{"compound": "La3Te2S", "space_group": "I4/mmm, tetragonal", "method": "PBE", "remark": "doubtful: it includes the strain energy of another functional's geometry", "LaTe–LaS mixing energy (Fm-3m endmembers as reference) [meV/atom]": 57.10}